Computed values

[HSE] CsU(PO4)2 (C2/m): calculated bandgap energy = 4.06 eV